First-principles data

| Formula | Space group | System | lab value | Theory | Remark | Result |
|---|---|---|---|---|---|---|
| Cu3TeS3Cl | R3m | ε_biax = -0.5% in the (11-20) plane | - | LDA | - | conduction-band effective mass 0.33 m_0 |
| NiBrI | - | atomically thin sheet | - | LAK | - | highest spin moment of any atom 1.454 μB |
| LaBiFe2O6 | R3 | ε_biax = -1.5% in the (11-20) plane | - | PBE | doubtful | conduction-band effective mass 2.40 m_0 |
| K2TaNbO6 | P4mm | - | - | HSE06@PBE | - | computed smallest direct gap 4.285 eV |
| WTi3Si4 | Pmm2 | -4.5% uniaxial deformation along [001] | - | optB88-vdW | - | density of states within about 0.2 eV of the Fermi energy 0.565 states/eV per atom |
| In2CO | P3m1 | - | - | PBE | - | formation energy per atom -0.08 eV atom⁻¹ |
| rutile GeO2 | - | - | optical gap 5.35 eV (rutile, direct-allowed transition) | HSE06@PBE | - | computed electronic band gap 3.42 eV |
| Ga2AlAs3 | P3m1 | - | - | LDA | - | atomic volume 22.2 A^3/atom |